Simulation summary

r2SCAN+rVV10 run on LiLuP₂Se₆ (P3̄1c, No. 163) finished: formation energy = -0.86 eV/atom
r2SCAN+rVV10 run on RbYO₂ (R3̄m, No. 166) finished: formation energy = -3.02 eV/atom
r2SCANh run on CrMoO₃ (R3̄, No. 148) finished: formation energy = -2.17 eV/atom
r2SCAN+U run on CrWCl₆ (R3̄, No. 148) finished: formation energy = -1.14 eV/atom
HSE06+D3 run on As2O3 (I-43d) finished: formation energy = -1.10 eV/atom [lab value: As2O3 (monoclinic (claudetite), P21/c): formation enthalpy -654.8 kJ/mol (298 K)]
DFT-r2SCAN run on RbUF4 (P-6) finished: formation energy = -3.65 eV/atom
DFT-r2SCAN run on LaZn₃As₃ (P6₃/mmc, No. 194) finished: formation energy = -0.71 eV/atom
DFT-r2SCAN run on RbV₂Se₂F (P4/mmm, No. 123) finished: formation energy = -1.64 eV/atom
r2SCAN+rVV10 run on delafossite AgTaN₂ finished: formation energy = -0.66 eV/atom
r2SCAN+rVV10 run on Cs2ThO3 (C2/m) finished: formation energy = -2.74 eV/atom
DFT-r2SCAN run on Ti₃NiSi₈ (P4/mmm, No. 123) finished: formation energy = -0.36 eV/atom
r2SCAN+rVV10 run on Ta₃NiSe (P4/mmm, No. 123) finished: formation energy = -0.38 eV/atom
DFT-r2SCAN run on B2 RbH finished: formation energy = -0.22 eV/atom [lab value: RbH (fcc): formation enthalpy -52.3 kJ/mol, or -0.271 eV/atom]
r2SCAN+rVV10 run on Cu₂AlS₂Cl (I4̄m2, No. 119) finished: formation energy = -0.84 eV/atom
DFT-r2SCAN run on Al2W3O12 (R3) finished: formation energy = -2.56 eV/atom
r2SCAN+rVV10 run on MoO(PO₄) (P4/n, No. 85) finished: formation energy = -2.27 eV/atom
r2SCAN+U+rVV10 run on Ga(OH)3 (Cc) finished: formation energy = -1.49 eV/atom [lab value: Ga(OH)3 (phase not stated): formation enthalpy -964.4 kJ/mol (298 K)]
r2SCAN+rVV10 run on KNa2CuO2 (I4mm) finished: formation energy = -1.25 eV/atom
DFT-r2SCAN run on Gd2Fe9Al8 (R-3m) finished: formation energy = -0.31 eV/atom
r2SCAN+rVV10 run on Mn₃OsO₆ (R3, No. 146) finished: formation energy = -1.76 eV/atom
DFT-r2SCAN run on PdAg (Fd3̄m, No. 227) finished: formation energy = -0.07 eV/atom
r2SCAN+U run on Cs₂FeO(PO₄) (Cc, No. 9) finished: formation energy = -2.27 eV/atom
DFT-r2SCAN run on Y₃Pd₂PtAl₃ (P6̄2m, No. 189), no spin finished: formation energy = -1.00 eV/atom
vdW-DF3-opt2 run on PbBiS2F (P4/nmm) finished: formation energy = -1.07 eV/atom